- PdGeTe (P213), neutral palladium-site vacancy, 24-atom simulation cell: rev-vdW-DF2 electronic DOS in a window of about ±0.4 eV centered on the Fermi energy 0.352 states/eV per atom
- Hf3Si2 (P4/mbm), silicon-site rhodium, site fraction 1/12: PBEsol electronic DOS in a window of about ±0.4 eV centered on the Fermi energy 0.704 states/eV per atom
- Ba2MgAg3Zn4 (P-4m2), neutral silver self-interstitial, 30-atom simulation cell: optB88-vdW electronic DOS in a window of about ±0.4 eV centered on the Fermi energy 0.543 states/eV per atom
- HfZr3VN5 (I4mm), neutral nitrogen-site vacancy (next to 4 V and 2 Zr), 50-atom simulation cell: PBEsol (remark: not the ground state) electronic DOS in a window of about ±0.4 eV centered on the Fermi energy 0.431 states/eV per atom, spin polarisation near the Fermi level 5.35 %, total spin moment ms of the cell 0.532 μ_B, largest on-site spin moment 0.969 μ_B
- Ni6TiSi4 (P-6m2): LDA electronic DOS in a window of about ±0.4 eV centered on the Fermi energy 0.540 states/eV per atom
- beta-Ti3Au (Pm-3n): PBEsol electronic DOS in a window of about ±0.4 eV centered on the Fermi energy 1.079 states/eV per atom
- La3AlO (Pm-3m), neutral aluminum antisite on the lanthanum site, 40-atom simulation cell: BEEF-vdW electronic DOS in a window of about ±0.4 eV centered on the Fermi energy 0.822 states/eV per atom
- Nb3N2 (R-3c), neutral hydrogen interstitial defect, 40-atom simulation cell: HSE06 electronic DOS in a window of about ±0.4 eV centered on the Fermi energy 0.366 states/eV per atom
- L21 NbCo2Al, cobalt-site copper, 12.5% Cu substitution: GAM electronic DOS in a window of about ±0.4 eV centered on the Fermi energy 0.427 states/eV per atom, spin polarisation near the Fermi level 2.29 %, total spin moment ms of the cell 7.309 μ_B, largest on-site spin moment 1.310 μ_B
- orthorhombic Cu2GeSe3 (Imm2), P substituting for Cu, 1 in 10: PBEsol (remark: doubtful: it relaxed to a cell whose proportions differ from the given one's by over 8%) electronic DOS in a window of about ±0.4 eV centered on the Fermi energy 0.207 states/eV per atom
- W4Ir5Zn (P4/mmm): r2SCAN electronic DOS in a window of about ±0.4 eV centered on the Fermi energy 0.432 states/eV per atom
- La438 (La4Ni3O8) (I4/mmm): r2SCAN+rVV10 electronic DOS in a window of about ±0.4 eV centered on the Fermi energy 0.228 states/eV per atom
- ScZr2P (Cmcm), phosphorus-site antimony, site fraction 1/6: r2SCAN+SOC electronic DOS in a window of about ±0.4 eV centered on the Fermi energy 0.822 states/eV per atom
- Hf2Pd (Fd-3m), neutral Hf vacancy (6-fold site), 24-atom cell: optB86b-vdW electronic DOS in a window of about ±0.4 eV centered on the Fermi energy 1.173 states/eV per atom
- Sr3Ag2Ga7 (C2/m), neutral silver antisite on the gallium site (site 1 of 3), 36-atom simulation cell: PBEsol electronic DOS in a window of about ±0.4 eV centered on the Fermi energy 0.406 states/eV per atom
- V3Mo4 (R-3), molybdenum-site hafnium (next to 2 Mo and 6 V), site fraction 1/16: PBEsol electronic DOS in a window of about ±0.4 eV centered on the Fermi energy 0.813 states/eV per atom
- MnRu2As (Fm-3m), Au substituting for Ru, 1 in 16: PBEsol electronic DOS in a window of about ±0.4 eV centered on the Fermi energy 0.677 states/eV per atom, spin polarisation near the Fermi level 51.19 %, total spin moment ms of the cell 30.16 μ_B, largest on-site spin moment 3.424 μ_B
- Ta2Mo9 (P-1), Hf substituting for Ta, 1 in 6: r2SCAN electronic DOS in a window of about ±0.4 eV centered on the Fermi energy 0.474 states/eV per atom
- Mg2La2Bi2O (I4/mmm): LDA electronic DOS in a window of about ±0.4 eV centered on the Fermi energy 0.486 states/eV per atom
- Hf3Zr3C4N2 (P-3m1), B substituting for N, 1 in 6: PBEsol electronic DOS in a window of about ±0.4 eV centered on the Fermi energy 0.184 states/eV per atom
- U2SbN2 (I4/mmm), neutral antimony-site vacancy, 25-atom simulation cell: r2SCAN+SOC electronic DOS in a window of about ±0.4 eV centered on the Fermi energy 0.787 states/eV per atom, total spin moment ms of the cell 16.71 μ_B, largest on-site spin moment 1.711 μ_B, largest orbital moment magnitude on any atom 1.258 μ_B
- Sn5Ge7 (P2), germanium-site phosphorus (site 4 of 4), site fraction 1/14: PBEsol electronic DOS in a window of about ±0.4 eV centered on the Fermi energy 0.172 states/eV per atom
- LaMn6Sn4Ge2 (P6/mmm): LDA electronic DOS in a window of about ±0.4 eV centered on the Fermi energy 0.624 states/eV per atom, spin polarisation near the Fermi level -13.14 %, largest on-site spin moment 2.465 μ_B
- Mg6YTi (P4/mmm), yttrium-site scandium, site fraction 1/4: PBEsol (remark: doubtful) electronic DOS in a window of about ±0.4 eV centered on the Fermi energy 0.838 states/eV per atom, total spin moment ms of the cell 7.321 μ_B
- TiVO4 (Pmc21): PBEsol electronic DOS in a window of about ±0.4 eV centered on the Fermi energy 0.240 states/eV per atom, spin polarisation near the Fermi level 68.65 %, largest on-site spin moment 0.954 μ_B
- TaWV2C4 (P2/m): r2SCAN electronic DOS in a window of about ±0.4 eV centered on the Fermi energy 0.482 states/eV per atom
- ZrTi4Pt (Cmmm): PBEsol electronic DOS in a window of about ±0.4 eV centered on the Fermi energy 1.245 states/eV per atom, mixing energy relative to Ti5Pt and Zr5Pt in the Cmmm structure 4.815 meV per atom
- AgCu2SbSe4 (I-42m): LDA electronic DOS in a window of about ±0.4 eV centered on the Fermi energy 0.330 states/eV per atom
- In3Te4 (R-3m): TM electronic DOS in a window of about ±0.4 eV centered on the Fermi energy 0.242 states/eV per atom
- IrCoNi2Al4 (I4mm), neutral nickel-site vacancy (14-fold site), 32-atom simulation cell: r2SCAN electronic DOS in a window of about ±0.4 eV centered on the Fermi energy 0.345 states/eV per atom, spin polarisation near the Fermi level -2.89 %, total spin moment ms of the cell 5.904 μ_B, largest on-site spin moment 1.198 μ_B
- Ga2Al4N3As3 (P3m1), arsenic-site tellurium (next to 1 Al and 3 Ga), site fraction 1/9: PBEsol electronic DOS in a window of about ±0.4 eV centered on the Fermi energy 0.141 states/eV per atom
- W2AgCuAl8 (P312), neutral tungsten-site vacancy (next to 3 Ag and 9 Al), 36-atom simulation cell: HSE06 electronic DOS in a window of about ±0.4 eV centered on the Fermi energy 0.337 states/eV per atom